Simulation summary

Compound; Space group; System; Functional; Remark; Result
the reaction SiF2CH3* → SiFCH3* + F* on Si-terminated Mo3Si(110); -; -; rev-vdW-DF2; this method missed its lab check; activation barrier relative to the adsorbed reactant 0.32 eV
amorphous Si₃N₄ surface with 4.3 NH₂ nm⁻² and 4.3 NH nm⁻²; -; "reaction RuO4 → RuO4* (in which the surface's Si-N bond parts) at a full inhibitor layer of acetic acid (bound by AcOH + NH2* → C2H3O2* + NH3; 4.3 per nm²), less one molecule per cell,, 1.16 nm² cell"; rev-vdW-DF2//r2SCAN+rVV10; "not checked against measurements; from a constrained structure, not a true saddle; its edge-sharing tetrahedra may be unusually reactive; one patch of a glass that a learned potential made; other bonds change too; the slab has a lower form; the true top may be higher"; "apparent activation energy relative to the separated reactants 1.29 eV; activation energy from the adsorbed state 1.85 eV; ETS(inhibited) − ETS(uninhibited), each at its best site 0.96 eV"
quartz (SiO₂); P3₂21, No. 154; Si-site Ga, net spin 1 μB at charge 0 and 0 μB at charge -1; HISS; such values missed their lab check; "Franck–Condon shift dFC in charge state 0, from the geometry of charge state -1 1.42 eV; Huang-Rhys parameter for charge state 0, from the relaxed geometry of charge state -1 35; effective vibrational energy ħΩ of the charge 0 state along the 0/-1 configuration coordinate 34 meV; Franck–Condon shift dFC in charge state -1, from the geometry of charge state 0 1.84 eV; Huang-Rhys parameter for charge state -1, from the relaxed geometry of charge state 0 36; effective vibrational energy ħΩ of the charge -1 state along the 0/-1 configuration coordinate 45 meV"
o-HfO₂; Pca2₁, No. 29; H in an interstitial position complexed with an O self-interstitial, charge 0, spin 1/2, about C1 symmetry, nucleus: Hf with 8 O at 2.07 to 2.25 Å, 2.22 Å from the atom with the most spin; r2SCAN on HSE06 geometries; "this charge is never the stable one; the electron may be partly the host's own"; net unpaired spin inside the atomic Voronoi polyhedron -0.009 electrons